formula; symmetry; functional; remark; result
SrTcH9; P63/mmc; r2SCAN meta-GGA; -; E_f -0.3 eV/atom
TaNi2Ir; Cmcm; r2SCAN meta-GGA; metallic, and in good metals electrons carry most of the heat; "B/G ratio 2.45; longitudinal sound velocity vL 5.19 km/s; shear wave velocity 2.67 km/s; mean sound speed 2.99 km/s; Debye temp. 378 K; minimum lattice contribution to the thermal conductivity 1.1 W m-1 K-1"
Sr2Au3Ga4Bi; P-4m2; r2SCAN meta-GGA; -; "L* 80; CIELAB a* 2; b* value 2; CIELAB chroma C* 2"
LiCaAlH6; P-31c; r2SCAN meta-GGA; -; "3p orbital population per Al atom (occupied states) 2.1; barycentre of the filled part of the Al 3p band referenced to the valence band edge Ev -2.90 eV; 1s orbital population per H atom (occupied states) 1.4; barycentre of the filled part of the H 1s band referenced to the valence band edge Ev -2.13 eV"
Pd2HfGa; Pmmn; r2SCAN meta-GGA; -; "unscreened plasma energy of the conduction electrons 3.56 eV; lowest of the three principal unscreened plasma energies 3.42 eV; lowest-energy plasmon 13.56 eV; percentage of solar radiation absorbed by an opaque slab 48 %; VLT (10 nm film) 22 %; hyperbolic spectral bandwidth Δ(ħω) 0.00 eV"
CsBiBeCl6; P3; r2SCAN shifted to the HSE06 gap with spin–orbit coupling; -; "refractive index extrapolated to infinite wavelength 1.79; high-frequency dielectric constant ε∞ 3.21; refractive index at 589 nm 1.84; optical anisotropy Δn in the long-wavelength limit 0.072; birefringence value (Δn) at λ = 589 nm 0.083; reciprocal dispersive power 24"
Ta2Pd9Cu; P4/mmm; r2SCAN meta-GGA; -; "ε1 at 633 nm 9.4; imaginary part of the relative permittivity at 633 nm 41"
LaCuPF; P4/nmm; r2SCAN meta-GGA; -; "3p orbital population per P atom (occupied states) 4.0; band center ε_3p − EF of occupied P states -3.55 eV; 2p orbital population per F atom (occupied states) 5.5; band center ε_2p − EF of occupied F states -7.47 eV"